{"formula": "rhombohedral AlRuBiLaO6", "sg": "No. 146", "xc": "DFT-PBEsol", "volume [Å³/atom]": 11}
{"formula": "rhombohedral GeSi7C2", "sg": "No. 160", "case": "at 6 GPa", "xc": "HSE12s", "volume [Å³/atom]": 15}
{"formula": "monoclinic WVZr4N6", "sg": "No. 12", "xc": "DFT-r2SCAN", "remark": "not the ground state", "volume [Å³/atom]": 11}
{"formula": "rhombohedral InBiSe3", "sg": "No. 160", "case": "at 3 GPa", "xc": "optB88-vdW", "volume [Å³/atom]": 26}
{"formula": "rhombohedral BAl6P6As", "sg": "No. 160", "xc": "DFT-PBEsol", "volume [Å³/atom]": 20}
{"formula": "Fe2Pd5Pt", "sg": "I4/mmm", "xc": "SevenNet-l3i5 (machine-learned potential)", "volume [Å³/atom]": 15}
{"formula": "γ′-AlNi3", "case": "+0.8% biaxial strain in the (001) plane", "xc": "DFT-r2SCAN", "volume [Å³/atom]": 11}
{"formula": "orthorhombic PbCa2Sb2", "sg": "No. 71", "xc": "BEEF-vdW", "volume [Å³/atom]": 32}